At the GGA-PBEsol level, a (110) superlattice of rock-salt MgO and ZnO (1 and 1 cation planes in turn, stress-free, space group P4/mmm, pseudocubic axes a ≤ b) (remark: not checked against measurements) shows a lattice constant a of 4.244 Å, a lattice constant b of 4.244 Å, a lattice constant c of 4.235 Å and a volume per formula unit of 19.07 Å³.
According to optB86b-vdW on r²SCAN geometries, a substitutional Ir dopant in Nb (space group Im-3m) (remark: not checked against measurements) has a solution energy (against bulk Ir) of -1.80 eV.